DFT results

Calculations on the reaction EtSH → SEt* + H* (by S-H scission, opening one of the surface's Si-N bonds; EtSH = ethanethiol) on amorphous Si3N4 with 4.3 NH2 and 4.3 NH per 100 Å² of surface (supercell area 1.16 nm², p_gas = 10 Pa) with transition-state theory on r²SCAN+rVV10 (remark: this method missed its lab check on sticking probabilities; its edge-sharing tetrahedra may be unusually reactive; one patch of a glass that a learned potential made; the slab has a lower form; with estimated vibrations) yield a log10 A (s⁻¹), reaction from the adsorbed state, 250 °C of 11.8 and a log10 of the rate constant from the adsorbed state in s⁻¹ at 250 °C of 4.6.
With transition-state theory on r²SCAN+rVV10, we obtain for the reaction [CHO2]* + Hf(NMe2)4 → NMe2* + [CHO2]Hf(NMe2)3 (Hf(NMe2)4 = tetrakis(dimethylamido)hafnium) at a full inhibitor layer of HCOOH (bound by HCOOH + OH* → CHO2* + H2O; 4.1 per nm²) on a-SiO2 with a surface OH coverage of 4.1 per nm² (supercell area 1.45 nm², p_gas = 10 Pa) (remark: not checked against measurements; an unconfirmed saddle; one patch of a glass that a learned potential made; the slab has a lower form; with estimated vibrations) a log10 A (s⁻¹), reaction from the adsorbed state, 250 °C of 13.1 and a log10 of the rate constant from the adsorbed state in s⁻¹ at 250 °C of 2.5.
With transition-state theory on r²SCAN+rVV10, we obtain for the reaction Ru(chd)(CO)3 → Ru(chd)(CO)2* + CO* (Ru(chd)(CO)3 = tricarbonyl(1,3-cyclohexadiene)ruthenium) at a full inhibitor layer of butanethiol (bound by BuSH → C4H9S* + ½ H2; 5.6 per nm²) on bare (100) face of TiN (supercell area 1.78 nm², p_gas = 10 Pa) (remark: not checked against measurements; from a constrained structure, not a true saddle; its electronic state is in doubt; the reference layer relaxed to a lower form; with estimated vibrations) a log10 A (s⁻¹), reaction from the adsorbed state, 250 °C of 11.3 and a log10 of the rate constant from the adsorbed state in s⁻¹ at 250 °C of -53.7.
With transition-state theory on r²SCAN+rVV10, we obtain for the reaction Hf(OtBu)4 → Hf(OtBu)3* + OtBu* (Hf(OtBu)4 = tetrakis(tert-butoxo)hafnium) at a full inhibitor layer of trimethoxy(propyl)silane (bound by Si(nPr)(OMe)3 → SiC6H15O3* + ½ H2; 1.9 per nm²) on bare Ru(0001) (1.57 nm² cell, gas at 10 Pa) (remark: not checked against measurements; from a constrained structure, not a true saddle; the inhibitors move aside, over an unknown barrier; with estimated vibrations) a log10 A (s⁻¹), reaction from the adsorbed state, 250 °C of 11.8 and a log10 of the rate constant from the adsorbed state in s⁻¹ at 250 °C of -21.6.